Computed values

orthorhombic AgNO3 | r²SCAN+rVV10 | density ρ: 4.62 g/cm^3 | decomposition energy (negative if stable): -66 meV atom⁻¹ | atomization energy per atom: 3.64 eV per atom [observed: density 4.3 g/cm³ (specific gravity)]
GdTiTaO6 (P212121) | r2SCAN | density ρ: 7.45 g/cm^3 | decomposition energy (negative if stable): -8 meV atom⁻¹ | atomization energy per atom: 7.20 eV per atom
CeThO4 (Fd-3m) | r2SCAN | density ρ: 8.60 g/cm^3 | decomposition energy (negative if stable): 9 meV atom⁻¹ | atomization energy per atom: 7.49 eV per atom
Li3Mn2TaO6 (Fddd) | r²SCAN+U | density ρ: 5.70 g/cm^3 | decomposition energy (negative if stable): 9 meV atom⁻¹